Q: What does optB86b-vdW on r²SCAN geometries give for Ir dissolved in W (space group Im$\bar{3}$m) (remark: the same calculation in r2SCAN missed its lab check on differences between solutes)?
A: The equilibrium activation energy for diffusion by the vacancy mechanism, relative to its most stable site is 4.22 eV.

Q: What does PBEsol on r²SCAN geometries give for Nb dissolved in Re (space group P6$_3$/mmc) (remark: the same calculation in r2SCAN missed its lab check on differences between solutes)?
A: The equilibrium activation energy for diffusion by the vacancy mechanism, relative to its most stable site is 4.91 eV.